Calculated properties

LaZnGa3 (space group I-4m2) by BEEF-vdW => density of states within about 0.4 eV of the Fermi energy 0.358 states/eV per atom
Cu5ZnO8 (space group I-4m2), Cd substituting for Cu (4-fold site), 1 in 10 by DFT (r2SCAN) (remark: doubtful: the cells may be in different spin or electronic states, so their differences needn't come from the stated change) => density of states within about 0.4 eV of the Fermi energy 0.396 states/eV per atom, spin polarization P close to the Fermi level 24.05 %, net spin magnetic moment per cell 16.56 Bohr magnetons